First-principles data

Task: estimate the r2SCAN result for Mg2Rh5ZnB2 in P4/mbm.
Answer: absorption cross section per particle volume (C_abs/V) for a small sphere immersed in water, 400 to 700 nm 20 μm²/μm³ and absorption cross section per particle volume (C_abs/V) for a small sphere immersed in water, 700 to 1350 nm 5.8 μm²/μm³

Q: What does r2SCAN give for Sr2Ir2Sn in C2/c?
A: The absorption cross section per particle volume (C_abs/V) for a small sphere immersed in water, 400 to 700 nm is 14 μm²/μm³ and the absorption cross section per particle volume (C_abs/V) for a small sphere immersed in water, 700 to 1350 nm is 5.3 μm²/μm³.

Q: What does r2SCAN give for monoclinic Ru4Rh2Pt3 in C2/m?
A: The absorption cross section per particle volume (C_abs/V) for a small sphere immersed in water, 400 to 700 nm is 6.1 μm²/μm³ and the absorption cross section per particle volume (C_abs/V) for a small sphere immersed in water, 700 to 1350 nm is 1.5 μm²/μm³.

Q: What does r2SCAN give for cubic MnAlCr4S8 in F-43m?
A: The absorption cross section per particle volume (C_abs/V) for a small sphere immersed in water, 400 to 700 nm is 7.3 μm²/μm³ and the absorption cross section per particle volume (C_abs/V) for a small sphere immersed in water, 700 to 1350 nm is 2.9 μm²/μm³.

Task: estimate the r2SCAN result for CaCuAgIn in F-43m.
Answer: absorption cross section per particle volume (C_abs/V) for a small sphere immersed in water, 400 to 700 nm 31 μm²/μm³ and absorption cross section per particle volume (C_abs/V) for a small sphere immersed in water, 700 to 1350 nm 3.9 μm²/μm³

Task: estimate the r2SCAN+rVV10 result for tetragonal BaSc2Bi2 in I4/mmm.
Answer: absorption cross section per particle volume (C_abs/V) for a small sphere immersed in water, 400 to 700 nm 12 μm²/μm³ and absorption cross section per particle volume (C_abs/V) for a small sphere immersed in water, 700 to 1350 nm 4.0 μm²/μm³

Task: estimate the r2SCAN+rVV10 result for rhombohedral NiPtTe3 in R-3m.
Answer: absorption cross section per particle volume (C_abs/V) for a small sphere immersed in water, 400 to 700 nm 17 μm²/μm³ and absorption cross section per particle volume (C_abs/V) for a small sphere immersed in water, 700 to 1350 nm 4.8 μm²/μm³

Task: estimate the r2SCAN+rVV10 result for tetragonal Cs2Lu2Sb2S in I4/mmm.
Answer: absorption cross section per particle volume (C_abs/V) for a small sphere immersed in water, 400 to 700 nm 11 μm²/μm³ and absorption cross section per particle volume (C_abs/V) for a small sphere immersed in water, 700 to 1350 nm 2.7 μm²/μm³

Q: What does r2SCAN give for tetragonal Y2Ni3PdGe4 in P-4m2?
A: The absorption cross section per particle volume (C_abs/V) for a small sphere immersed in water, 400 to 700 nm is 21 μm²/μm³ and the absorption cross section per particle volume (C_abs/V) for a small sphere immersed in water, 700 to 1350 nm is 6.5 μm²/μm³.

Q: What does r2SCAN give for Hf2As in Pnma?
A: The absorption cross section per particle volume (C_abs/V) for a small sphere immersed in water, 400 to 700 nm is 14 μm²/μm³ and the absorption cross section per particle volume (C_abs/V) for a small sphere immersed in water, 700 to 1350 nm is 4.8 μm²/μm³.

Task: estimate the r2SCAN result for orthorhombic YAl2Sn2 in Cmcm.
Answer: absorption cross section per particle volume (C_abs/V) for a small sphere immersed in water, 400 to 700 nm 9.4 μm²/μm³ and absorption cross section per particle volume (C_abs/V) for a small sphere immersed in water, 700 to 1350 nm 2.3 μm²/μm³

Task: estimate the r2SCAN result for monoclinic Ag5Au4Al2 in P2/m.
Answer: absorption cross section per particle volume (C_abs/V) for a small sphere immersed in water, 400 to 700 nm 20 μm²/μm³ and absorption cross section per particle volume (C_abs/V) for a small sphere immersed in water, 700 to 1350 nm 3.2 μm²/μm³

Q: What does r2SCAN give for tetragonal Hf2AgIn in P4/mmm?
A: The absorption cross section per particle volume (C_abs/V) for a small sphere immersed in water, 400 to 700 nm is 19 μm²/μm³ and the absorption cross section per particle volume (C_abs/V) for a small sphere immersed in water, 700 to 1350 nm is 5.2 μm²/μm³.

Q: What does r2SCAN give for tetragonal Sr2Pt4P3 in I-4m2?
A: The absorption cross section per particle volume (C_abs/V) for a small sphere immersed in water, 400 to 700 nm is 18 μm²/μm³ and the absorption cross section per particle volume (C_abs/V) for a small sphere immersed in water, 700 to 1350 nm is 6.9 μm²/μm³.

Q: What does r2SCAN give for tetragonal ScMg4Au5 in P4/mmm?
A: The absorption cross section per particle volume (C_abs/V) for a small sphere immersed in water, 400 to 700 nm is 16 μm²/μm³ and the absorption cross section per particle volume (C_abs/V) for a small sphere immersed in water, 700 to 1350 nm is 2.7 μm²/μm³.

Q: What does r2SCAN give for orthorhombic CaCu6Au6 in Immm?
A: The absorption cross section per particle volume (C_abs/V) for a small sphere immersed in water, 400 to 700 nm is 25 μm²/μm³ and the absorption cross section per particle volume (C_abs/V) for a small sphere immersed in water, 700 to 1350 nm is 2.8 μm²/μm³.

Q: What does r2SCAN give for orthorhombic LaSn2 in Cmmm?
A: The absorption cross section per particle volume (C_abs/V) for a small sphere immersed in water, 400 to 700 nm is 18 μm²/μm³ and the absorption cross section per particle volume (C_abs/V) for a small sphere immersed in water, 700 to 1350 nm is 5.5 μm²/μm³.

Q: What does r2SCAN+rVV10 give for monoclinic La4Bi2TeSe in P2/m?
A: The absorption cross section per particle volume (C_abs/V) for a small sphere immersed in water, 400 to 700 nm is 11 μm²/μm³ and the absorption cross section per particle volume (C_abs/V) for a small sphere immersed in water, 700 to 1350 nm is 12 μm²/μm³.

Task: estimate the r2SCAN result for Na4Zn2SnGe in Amm2.
Answer: absorption cross section per particle volume (C_abs/V) for a small sphere immersed in water, 400 to 700 nm 12 μm²/μm³ and absorption cross section per particle volume (C_abs/V) for a small sphere immersed in water, 700 to 1350 nm 1.7 μm²/μm³

Task: estimate the r2SCAN result for cubic TiV2Rh in F-43m.
Answer: absorption cross section per particle volume (C_abs/V) for a small sphere immersed in water, 400 to 700 nm 10 μm²/μm³ and absorption cross section per particle volume (C_abs/V) for a small sphere immersed in water, 700 to 1350 nm 3.7 μm²/μm³

Q: What does r2SCAN+rVV10 give for rhombohedral BaSrPdGa in R3m?
A: The absorption cross section per particle volume (C_abs/V) for a small sphere immersed in water, 400 to 700 nm is 46 μm²/μm³ and the absorption cross section per particle volume (C_abs/V) for a small sphere immersed in water, 700 to 1350 nm is 7.2 μm²/μm³.

Q: What does r2SCAN give for orthorhombic Sc2RhPdGa4 in Amm2?
A: The absorption cross section per particle volume (C_abs/V) for a small sphere immersed in water, 400 to 700 nm is 17 μm²/μm³ and the absorption cross section per particle volume (C_abs/V) for a small sphere immersed in water, 700 to 1350 nm is 6.3 μm²/μm³.

Task: estimate the r2SCAN+rVV10 result for monoclinic SbAs2 in C2/m.
Answer: absorption cross section per particle volume (C_abs/V) for a small sphere immersed in water, 400 to 700 nm 8.6 μm²/μm³ and absorption cross section per particle volume (C_abs/V) for a small sphere immersed in water, 700 to 1350 nm 3.3 μm²/μm³

Task: estimate the r2SCAN result for orthorhombic SrCa2Rh in Cmcm.
Answer: absorption cross section per particle volume (C_abs/V) for a small sphere immersed in water, 400 to 700 nm 30 μm²/μm³ and absorption cross section per particle volume (C_abs/V) for a small sphere immersed in water, 700 to 1350 nm 7.5 μm²/μm³

Task: estimate the r2SCAN result for orthorhombic Y2ZnSi3 in Imm2.
Answer: absorption cross section per particle volume (C_abs/V) for a small sphere immersed in water, 400 to 700 nm 15 μm²/μm³ and absorption cross section per particle volume (C_abs/V) for a small sphere immersed in water, 700 to 1350 nm 4.5 μm²/μm³

Task: estimate the r2SCAN+rVV10 result for orthorhombic Ca3YSe4 in Cmmm.
Answer: absorption cross section per particle volume (C_abs/V) for a small sphere immersed in water, 400 to 700 nm 2.2 μm²/μm³ and absorption cross section per particle volume (C_abs/V) for a small sphere immersed in water, 700 to 1350 nm 24 μm²/μm³

Q: What does r2SCAN give for WH in P63/mmc?
A: The absorption cross section per particle volume (C_abs/V) for a small sphere immersed in water, 400 to 700 nm is 9.9 μm²/μm³ and the absorption cross section per particle volume (C_abs/V) for a small sphere immersed in water, 700 to 1350 nm is 5.3 μm²/μm³.

Task: estimate the r2SCAN result for Sc6AsTe3Se2 in C2/m.
Answer: absorption cross section per particle volume (C_abs/V) for a small sphere immersed in water, 400 to 700 nm 17 μm²/μm³ and absorption cross section per particle volume (C_abs/V) for a small sphere immersed in water, 700 to 1350 nm 13 μm²/μm³

Q: What does r2SCAN give for YZnGa2 in Cmcm?
A: The absorption cross section per particle volume (C_abs/V) for a small sphere immersed in water, 400 to 700 nm is 11 μm²/μm³ and the absorption cross section per particle volume (C_abs/V) for a small sphere immersed in water, 700 to 1350 nm is 4.5 μm²/μm³.

Q: What does r2SCAN give for tetragonal ZrRh2Pd in P4/mmm?
A: The absorption cross section per particle volume (C_abs/V) for a small sphere immersed in water, 400 to 700 nm is 8.2 μm²/μm³ and the absorption cross section per particle volume (C_abs/V) for a small sphere immersed in water, 700 to 1350 nm is 5.2 μm²/μm³.

Task: estimate the r2SCAN result for trigonal TiV3C2As2 in P3m1.
Answer: absorption cross section per particle volume (C_abs/V) for a small sphere immersed in water, 400 to 700 nm 15 μm²/μm³ and absorption cross section per particle volume (C_abs/V) for a small sphere immersed in water, 700 to 1350 nm 4.3 μm²/μm³

Q: What does r2SCAN give for Zr2As3Se in P4mm?
A: The absorption cross section per particle volume (C_abs/V) for a small sphere immersed in water, 400 to 700 nm is 11 μm²/μm³ and the absorption cross section per particle volume (C_abs/V) for a small sphere immersed in water, 700 to 1350 nm is 4.5 μm²/μm³.